Computed values

With LAK + Landauer transport, we obtain for the interface between N-terminated rocksalt TaN(111) and fcc Cu(111) (listed from the bottom up, matched at 9:13 surface cells, strained by up to 1.2%, each crystal's close-packed rows turned from the last one's by 14°) (remark: the same calculation in r2SCAN missed its lab check on sharp joins of pure metals; an idealized interface; a form of nearly equal energy has another resistance; a layer is distorted or partly rebuilt) a resistance-area product of 4.27 fΩ m², a mean electron reflectivity seen from the upper Cu of 82.1 % and an area-normalized Landauer conductance of 0.1995 ×10¹⁵ S/m².
With PBEsol + Landauer transport, we obtain for the N-terminated rock-salt TaN(111) / C54 TiSi2(001) junction (listed from the bottom up, matched at 7:3 surface cells, strained by up to 0.3%, each crystal's close-packed rows turned from the last one's by 18°, with a the shortest axis and c the longest) (remark: the same calculation in r2SCAN missed its lab check on sharp joins of pure metals; an idealized interface; a layer is distorted or partly rebuilt) a resistance-area product of 2.35 fΩ m², a mean interface reflection probability for electrons from the upper TiSi2 of 48.2 % and an area-normalized Landauer conductance of 0.2797 ×10¹⁵ S/m².
With LAK + Landauer transport, we obtain for the Ir2Si-terminated MnP-type IrSi(101) / 7.3 O atoms per nm² / Ir2Si-terminated MnP-type IrSi(101) junction (listed from the bottom up, close-packed rows parallel, the two leads aligned) (remark: the same calculation in r2SCAN missed its lab check on sharp joins of pure metals; an idealized interface; may not be converged; a lower structure may exist) a resistance-area product of 12.7 fΩ m², an electron reflection coefficient R (mean) of 75.2 % and an area-normalized Landauer conductance of 0.05905 ×10¹⁵ S/m².
With r²SCAN + Landauer transport, we obtain for the Si-terminated fluorite CoSi2(111) / 4 atomic planes of hcp Ti(0001) / Si-terminated fluorite CoSi2(111) junction (listed from the bottom up, matched at 7:12:7 surface cells, strained by up to 1.5%, each crystal's close-packed rows turned from the last one's by 11° then 11°, the two leads aligned) (remark: this method missed its lab check on sharp joins of pure metals; an idealized interface; a layer is distorted or partly rebuilt) a resistance-area product of 4.67 fΩ m², an electron reflection coefficient R (mean) of 79.2 % and an area-normalized Landauer conductance of 0.1697 ×10¹⁵ S/m².
Calculations on the (11-27) boundary between twin-related grains of WC-type TaN with LAK + Landauer transport (remark: the same calculation in r2SCAN missed its lab check on pure metals' clean boundaries; sensitive to the cell, as the crystal has few channels) yield a resistance-area product of 141 fΩ m², an electron reflection coefficient R (mean) of 72.8 % and an area-normalized Landauer conductance of 0.005160 ×10¹⁵ S/m².